Computed values

DFT-LDA gives C3H9ClSi (P21/m, no. 11) (+5.4% [001]/[010] shear strain) (remark: doubtful) a hole mass (harmonic mean over directions) of 2.198 m_e.